When a sheet of PbBi2Te4 is calculated with PET-MAD-S 1.6 (machine-learned potential), the lowest optical-branch frequency at the BZ center (negative for an imaginary mode) is 25.69 cm^-1.
We ran DFT (PBEsol) on trigonal ordered CdS0.5Se0.5 (P3m1) and found that its volume is 26.5 Å3/atom.
When tetragonal ordered TlBr0.5I0.5 (P4/mmm) is calculated with DFT (PBE), the volume is 36.3 Å3/atom.
We ran rigid-ion Morse (force field) on Al2O3 (R3m) (+1.5% biaxial strain in the (0001) plane, other dimensions held) and found that its lowest optical-branch frequency at the BZ center (negative for an imaginary mode) is 200.8 cm^-1.
We ran DFT (PBE) on orthorhombic CoNiGe2 (Pmn21) (-2% isotropic strain within the (001) plane) and found that its maximum distance from Ni to its first-shell neighbors is 2.945 Å and its out-of-plane strain ε⊥ for the (001) orientation is 2.286 %.
When tetragonal plumbous chloride (P42/mnm) is calculated with DFT (r2SCAN), the ρ is 4.581 g/cc, the average nearest-neighbor distance ⟨dNN⟩ is 2.889 Å, the lattice constant a is 6.746 Å, the c-axis length is 4.430 Å and the mean distance d_avg of the 2 nearest atoms from the Cl site is 2.897 Å. Experimentally, PbCl2 (cotunnite, Pnma) has a density of 5.98 g/cm³.
When Zr2CO (R-3m) (at 7.5 GPa) is calculated with rev-vdW-DF2, the electronic density of states near the Fermi level (within about 0.2 eV) is 0.288 states/eV per atom and the average vF is 7.124 10⁵ m/s.
We ran DFT (PBEsol) on monoclinic ordered Ge0.75Sn0.25Se0.875Te0.125 (Pm) (+3% isotropic strain within the (001) plane) and found that its volume is 24.0 Å3/atom.